Calculations on a surface Ru atom (bonded to 6 Al and 4 Ru, and to Cl of the adsorbate; level with the adsorbate-free surface's top heavy atom) beside intact adsorbed WOCl4 on clean RuAl(110) (coverage 1.00 × 10¹⁴ cm⁻²) with r²SCAN+rVV10 (remark: at best metastable, as a reacted form is lower) yield a shortest bond length Ru-Al of 2.48 Å, a longest bond length Ru-Al of 2.68 Å, a shortest bond length Ru-Ru of 2.97 Å, a longest bond length Ru-Ru of 3.03 Å and a bond length Ru-Cl (to the adsorbate) of 2.54 Å.